When the etch step (*O)SiCl3 + Cl2(g) → *OCl + SiCl4(g) (Cl2 breaking the last Si-O back bond; once the site has reacted with 2 HCl) on (101) surface of α-cristobalite SiO$_{2}$ with a single-silanol density of 4.9 nm⁻² (1.63 nm² supercell) is calculated with transition-state theory on HSE06-D3(BJ)//r2SCAN+rVV10 with a CCSD(T) cluster correction (remark: r2SCAN+rVV10 missed its lab check on barriers; a lower path may exist), the log10 of the rate of crossing the barrier in s⁻¹ (from the gas at 1 Torr, per free site, 25 °C) is -51.5, the log10 of the rate of crossing the barrier in s⁻¹ (from the gas at 1 Torr, per free site, 250 °C) is -28.6, the log10 of the rate of crossing the barrier in s⁻¹ (from the gas at 1 Torr, per free site, 600 °C) is -16.3, the log10 of the rate constant of crossing the barrier in s⁻¹ (from the adsorbed state, 25 °C) is -46.1, the log10 of the rate constant of crossing the barrier in s⁻¹ (from the adsorbed state, 250 °C) is -21.5 and the log10 of the rate constant of crossing the barrier in s⁻¹ (from the adsorbed state, 600 °C) is -8.5.